Computed values

Compound, Symmetry, System, Method, Average electron effective mass [m₀]
CdI2-type SiS2, P-3m1, at 8 GPa, r2SCAN+D3(BJ), 0.33